First-principles data

CaSi (Cmcm), Si_i, in an interstitial hole (non-split), lowest formation energy among the sites found
functional: RPBE + dilute-defect thermodynamics
remark: not checked against measurements
effective (Arrhenius) formation energy at 300 °C (stoichiometric crystal): 2.35 eV
effective (Arrhenius) formation energy at 300 °C (0.2 at.% excess Ca): 3.58 eV
effective (Arrhenius) formation energy at 300 °C (0.2 at.% excess Si): 1.36 eV

diamond-cubic Ge (Fd-3m), Sn on Ge's site, neutral
functional: r2SCAN
distance from Sn to Ge (the 4 nearest Ge): 2.59 Å
stretching force constant between Sn and Ge (the 4 nearest Ge): 7.3 eV/Å²